DFT results

When Bi on Sb's site in orthorhombic Sb2Se3 (space group Pnma) (on the 4c site with 6 Se neighbours at a mean 2.95 Å) is calculated with r²SCAN+rVV10, the Bader charge of the Bi atom (defect charge +2) is 1.18 e and the Bader charge of the Bi atom (defect charge 0) is 1.12 e.
We ran r²SCAN on a Bi atom occupying an Al lattice site in ordered In0.25Al0.75P (space group P-43m, No. 215) (an ordered alloy) and found that its Bader charge of the Bi atom (defect charge +2) is 0.82 e, its Bader charge of the Bi atom (defect charge +1) is 0.84 e and its Bader charge of the Bi atom (defect charge 0) is 0.86 e.